First-principles data

| Compound | Case | Theory | Remark | ΔE_form (-2% biaxial strain, (001) plane, q = -1, EF at VBM) [meV] |
|---|---|---|---|---|
| alpha-GaN | (Sc(Ga)–N(i)) defect complex, in its lowest form at each charge | HSE | it may have changed its form; not checked against measurements | 576 |